formula, symmetry, theory, result
tetragonal Y2AuGa7, "P4mm, No. 99", DFT (r2SCAN), mean Bader charge (Y) 1.70 e; mean Bader charge (Au) -1.47 e; mean Bader charge (Ga) -0.28 e
LiBiZnO4, Imma, DFT (r2SCAN), mean Bader charge (Li) 0.91 e; mean Bader charge (Bi) 2.53 e; mean Bader charge (Zn) 1.35 e; mean Bader charge (O) -1.20 e